hexagonal Al₃GaN₄ [No. 186], temperature: 300 | r2SCAN meta-GGA | κph ∥ c (300 K, BTE, r2SCAN): 132.45 W/m-K
rhombohedral ZnHgTe₂ [No. 160], temperature: 300 | r2SCAN meta-GGA | κph ∥ c (300 K, BTE, r2SCAN): 1.30 W/m-K
Na2AuSb [Cmcm], temperature: 300 | r²SCAN+rVV10 | κph ∥ c (300 K, BTE, r2SCAN): 1.15 W/m-K
Mg2CuAgSb2 [I-4c2], temperature: 300 | r²SCAN+rVV10 | κph ∥ c (300 K, BTE, r2SCAN): 0.89 W/m-K
tetragonal Ga₂SiTe [No. 122], temperature: 300 | r²SCAN+rVV10 | κph ∥ c (300 K, BTE, r2SCAN): 11.10 W/m-K
Al4SiO8 [C2/m], temperature: 300 | r2SCAN meta-GGA | κph ∥ c (300 K, BTE, r2SCAN): 22.54 W/m-K
ZnGa4ON4 [Imm2], temperature: 300 | r2SCAN meta-GGA | κph ∥ c (300 K, BTE, r2SCAN): 21.65 W/m-K
orthorhombic Sn₃Sc₂TeO₁₂ [No. 35], temperature: 300 | r2SCAN meta-GGA | κph ∥ c (300 K, BTE, r2SCAN): 21.42 W/m-K | increase in κL from natural abundance to isotopically pure at 300 K in r2SCAN: 2.2 %
monoclinic Se₈S [No. 5], temperature: 300 | r²SCAN+rVV10 | κph ∥ c (300 K, BTE, r2SCAN): 3.42 W/m-K
ZnGa2SiAs4 [I-42m], temperature: 300 | r2SCAN meta-GGA | κph ∥ c (300 K, BTE, r2SCAN): 24.76 W/m-K
CsIn(TeO3)BrCl [P-1], temperature: 300 | r2SCAN meta-GGA | κph ∥ c (300 K, BTE, r2SCAN): 0.35 W/m-K
cubic Au₃Y₃Sb₄ [No. 220], temperature: 300 | r²SCAN+rVV10 | κph ∥ c (300 K, BTE, r2SCAN): 1.57 W/m-K